formula	theory	remark	formation energy (against CH4(g) and H2(g)) [eV]
cyclo[CCCHCHCCHCHCH] adsorbed on Rh(111)	r2SCAN+rVV10//rev-vdW-DF2	the same calculation in rev-vdW-DF2 missed its lab check; the slab's lower magnetic state isn't used	8.88